DFT results

1. triclinic Nb3Ca13Si8O36 in No. 1: r2SCAN volume 13.0 Å³ per atom
2. monoclinic CuHP2O6 in No. 15: r2SCAN+SOC r2SCAN gap with the coupling 2.35 eV
3. rhombohedral PtIr3 in No. 166: r2SCAN mean Bader charge (Ir) 0.03 e, mean Bader charge (Pt) -0.10 e
4. orthorhombic OsRuTlO6 in No. 46: r2SCAN net moment 0.00 μB per atom
5. monoclinic Al3V4Ti2 in No. 12: r2SCAN net moment 0.00 μB per atom
6. monoclinic Tl2NaKI4 in No. 10: r2SCAN+rVV10 hole mass (at 3° from the normal to the ab plane) 0.52 m_e, hole mass (at 3° from a) 1.2 m_e, hole mass (along b) 1.3 m_e
7. hexagonal Ga3Cu2Y in No. 191: r2SCAN energy of formation -0.43 eV per atom
8. Tl4AgNp3O12 in Im-3m: r2SCAN+U field gradient Vzz (Tl) 3.92 ×10²¹ V/m², field gradient's asymmetry (Tl) 0.00, field gradient Vzz (Ag) 0.00 ×10²¹ V/m²
9. monoclinic MoF5 in No. 12: r2SCAN+U+rVV10 effective density of valence states at 300 K 1.5e+21 per cm³, distance to the next valence band of its spin 0.05 eV, distance to the valence top of the other spin 0.08 eV
10. triclinic C8H10CuN6S2 in No. 2: r2SCAN+rVV10 shifted to the HSE06 gap refractive index at long wavelengths 1.80, electronic permittivity 3.26, refractive index at 589 nm 1.85, birefringence at long wavelengths 0.285, birefringence at 589 nm 0.321, Abbe number 23
11. monoclinic Sc4AsTe2S in No. 10: r2SCAN permittivity at 633 nm (ε1) 1.9, permittivity at 633 nm (ε2) 10
12. orthorhombic Rb3P11 in No. 60: r2SCAN+rVV10 calculated band gap 2.01 eV
13. orthorhombic Fe2LaSiN in No. 63: r2SCAN net moment 0.00 μB per atom
14. monoclinic NpYLa2O8 in No. 10: r2SCAN r2SCAN gap without the coupling 0.76 eV
15. orthorhombic TlSm2 in No. 59: r2SCAN plasma frequency 1.91 eV, rms Fermi velocity 2.99 ×10⁵ m/s, resistivity times mean free path 42.6 ×10⁻¹⁶ Ω m², lowest plasma frequency 1.83 eV, highest plasma frequency 2.00 eV, resistivity times mean free path along best axis 38.5 ×10⁻¹⁶ Ω m²
16. SrPd3Sn in Imma: r2SCAN nearest neighbours (Pd–Sn) 2.63 Å, nearest neighbours (Sr–Pd) 3.28 Å
17. monoclinic SnBa2SbAs in No. 11: r2SCAN+rVV10 mean Bader charge (Ba) 1.30 e, mean Bader charge (Sn) -0.06 e, mean Bader charge (Sb) -1.03 e, mean Bader charge (As) -1.51 e
18. monoclinic Co2Ti3Zr2 in No. 12: r2SCAN nearest neighbours (Ti–Co) 2.35 Å, nearest neighbours (Zr–Co) 2.86 Å
19. Ba6Si2Bi in Immm: r2SCAN magnetisation 0.024 T, spin polarisation at Fermi level -52 %
20. hexagonal Ga2NiHf6 in No. 189: r2SCAN states at Fermi level with spin-orbit coupling 0.83 per eV per atom
21. rhombohedral Zn2Mg2SrGe2 in No. 166: r2SCAN states at the Fermi level 0.20 per eV per atom
22. HfRu4Zn2Ge in P4/mmm: r2SCAN volume 14.2 Å³ per atom
23. monoclinic Y2La2S3 in No. 12: r2SCAN+rVV10 unscreened plasma energy of free electrons 2.92 eV, least unscreened plasma energy over polarisations 2.33 eV, lowest plasmon 12.61 eV, plasmonic quality −ε1/ε2 at 633 nm 0.80, sunlight absorbed by an opaque piece 45 %, daylight through a 10 nm film 55 %
24. trigonal GaMgNaF6 in No. 163: r2SCAN distance to the next valence band 0.00 eV
25. orthorhombic BiAu2Cs4P in No. 38: r2SCAN+rVV10 energy above hull 18 meV/atom, cohesive energy 2.66 eV/atom, density 6.33 g/cm³, formation energy with spin-orbit coupling -0.547 eV/atom
26. monoclinic InNi2SeS2 in No. 9: r2SCAN elastic constant (C44) 17.7 GPa, elastic constant (C55) 18.4 GPa, elastic constant (C66) 32.5 GPa, elastic constant (C15) 9.0 GPa, elastic constant (C25) -5.7 GPa, elastic constant (C35) 13.0 GPa
27. monoclinic C2H6SeSCl2 in No. 4: r2SCAN+SOC r2SCAN gap with the coupling 2.86 eV
28. tetragonal Sn4AuTe5 in No. 139: r2SCAN+rVV10 interband ε2 (0.5 eV) 25, interband ε2 (0.75 eV) 21, interband ε2 (1 eV) 33, interband ε2 (1.25 eV) 62, interband ε2 (1.5 eV) 63, interband ε2 (2 eV) 38
29. rhombohedral PaHSeBr in No. 160: r2SCAN+rVV10 states at the Fermi level per eV per atom of its element (Pa 6d) 0.087, states at the Fermi level per eV per atom of its element (Pa 5f) 1.58, states at the Fermi level per eV per atom of its element (H 1s) 0.00, states at the Fermi level per eV per atom of its element (Se 4p) 0.048, states at the Fermi level per eV per atom of its element (Br 4p) 0.026
30. tetragonal Ni2La3O7: r2SCAN+U (remark: metallic, and in good metals electrons carry most of the heat) bulk over shear modulus 2.09, longitudinal sound speed 6.31 km/s, transverse sound speed 3.41 km/s, mean sound speed 3.81 km/s, Debye temperature 488 K, minimum lattice thermal conductivity 1.4 W/(m K)
31. hexagonal Nb3ZrS6 in No. 182: r2SCAN nearest neighbours (Nb–S) 2.49 Å, nearest neighbours (Zr–S) 2.59 Å
32. monoclinic TmPm2Tl3Se6 in No. 12: r2SCAN+rVV10 shifted to the HSE06 gap (remark: 4f levels left out) calculated onset above band gap 1.05 eV, onset of direct absorption at 10 per μm 3.40 eV, direct absorption at 589 nm 0.00 per μm, efficiency of an ideal solar cell 0.5 μm thick by direct absorption 5.1 %